First-principles data

## rhombohedral Bi$_{6}$O$_{8}$S (R$\bar{3}$, rhombohedral)
AM05 results
calculated band gap: 1.9 eV

## CrTiAs2 (P-3m1)
hybrid DFT (HSE06) results
calculated band gap: 0.0 eV

## rhombohedral CuSiAsTe (R3m, rhombohedral)
TM results
density of states within about 0.2 eV of the Fermi level: 0.298 states/eV per atom
mean Fermi velocity: 4.057 10⁵ m/s

## rhombohedral Mg$_{2}$SeTe (R3m, rhombohedral), -3.6% biaxial strain in the (0001) plane
DFT-PBEsol results
volume: 28 Å³ per atom

## rhombohedral SnB$_{2}$TiO$_{6}$ (R$\bar{3}$, rhombohedral), -1.6% biaxial strain in the (11-20) plane
DFT-PBEsol results
static dielectric constant: 81

## tetragonal Ag$_{2}$CuRu (I$\bar{4}$m2, tetragonal)
PET-OMat-S (machine-learned potential) results
lowest optical phonon at the zone centre (negative if imaginary): 125.2 cm⁻¹

## chalcopyrite MgSiN$_{2}$ (I$\bar{4}$2d, tetragonal)
DFT (r2SCAN) results
lattice constant a: 4.588 Å
lattice constant c: 8.013 Å
density: 3.167 g/cm³
mean distance to the nearest neighbour: 1.835 Å
shortest distance from N to its first shell of neighbours: 1.750 Å
longest distance from N to its first shell of neighbours: 1.750 Å
experimental value: MgSiN2 (Pna21): density = 3140 kg/m³ (ceramic, 300 K)

## cubic WO$_{2}$ (Fm$\bar{3}$m, cubic), +1% biaxial strain in the (001) plane, other dimensions held
DFT (LDA) results
density of states within about 0.2 eV of the Fermi level: 1.397 states/eV per atom
mean Fermi velocity: 2.100 10⁵ m/s
energy relative to the unstrained cell: 3.900 meV/atom
mean in-plane stress, positive in tension: 7.033 GPa

## tetragonal BaNa$_{2}$Y (P4/mmm, tetragonal)
DFT (LDA) results
density of states within about 0.2 eV of the Fermi level: 1.517 states/eV per atom

## orthorhombic Ta$_{2}$VCN$_{2}$ (Ama2, orthorhombic)
SevenNet-l3i5 (machine-learned potential) results
formation energy: -0.7 eV per atom

## HfTiSi (P-62m)
hybrid DFT (HSE06) results
density of states within about 0.2 eV of the Fermi level: 0.354 states/eV per atom

## orthorhombic Ru$_{2}$Ti$_{3}$Al (Amm2, orthorhombic)
DFT-PBEsol results
remark: doubtful: it relaxed to a cell whose proportions differ from the given one's by over 8%
density of states within about 0.4 eV of the Fermi level: 1.069 states/eV per atom
highest zone-centre vibration of the computed cell: 357.6 cm⁻¹
energy of mixing from RuAl2 and RuTi2 in the I4/mmm structure: 25.34 meV/atom